DFT-r2SCAN run on BaRhF5 in C2/c, (10-2) surface finished: surface energy σ = 0.38 J/m^2
r2SCAN+rVV10 run on Ca3Si2O6(OH)2·2H2O in Cc, #9 finished: shear modulus μ = 38 GPa, elastic modulus = 98 GPa
DFT-r2SCAN run on NbFeSi2 in Pbam, #55, dilute Pb dopant finished: solution energy of Pb = 2.67 eV, dissolution energy of lead at saturation = 2.67 eV, volume change per Pb solute atom = 13.5 Å^3
r2SCAN+rVV10 run on CdBe2Te3 in Cc, #9 finished: theoretical direct band gap = 2.56 eV
DFT-r2SCAN run on Pa15ZrN16 in Im-3m, #229 finished: formation energy = -1.79 eV atom⁻¹
DFT-r2SCAN run on BaYMg17 in R3m finished: formation energy = -0.04 eV atom⁻¹
DFT-r2SCAN run on Ca2SnO4 in Pbam, #55, (0 1 0) surface plane finished: surface energy σ = 1.43 J/m^2
DFT-r2SCAN run on Sr2RhO3 in Immm, interstitial P finished: ΔV_rel(P_i) = 24.2 Å^3, change in total magnetization of the cell upon insertion of one P atom = 3.58 μB
RPBE run on CsMo6Te7 in R-3, #148, (10-11) surface plane finished: vacuum work function = 3.98 eV
HSE06 with spin-orbit coupling where it matters, averaged at 300 K, over all directions run on 4H-Ge finished: direction-averaged hole mass from HSE06 = 0.30 m_e; vs lab value: Ge (Fd-3m): hole mass = 0.28 m_e (298 K)
r2SCAN+rVV10 run on AgVP2Te6 in P1, #1 finished: crystal density = 5.58 g/cc, energy relative to competing phases = 99 meV atom⁻¹, atomization energy per atom = 3.12 eV atom⁻¹
r2SCAN+rVV10 run on NiAs-type MgTe finished: shear modulus μ = 25 GPa, elastic modulus = 66 GPa